First-principles data

| compound | theory | Eckart tunnelling correction κ for the highest-energy TS at 100 °C | Eckart tunnelling correction κ for the highest-energy TS at 200 °C | Eckart tunnelling correction κ for the highest-energy TS at 300 °C | Eckart tunnelling correction κ for the highest-energy TS at 400 °C |
|---|---|---|---|---|---|
| bimolecular gas-phase insertion step GeH2 + GeH4 → GeH3GeH3 | ωB97M-V//ωB97X-D3(BJ) | 1 | 1 | 1 | 1 |
| the gas-phase abstraction MoO2Br2 + SiCl3 → MoO2Br + SiBrCl3 | ωB97M-V//ωB97X-D3(BJ) | 1 | 1 | 1 | 1 |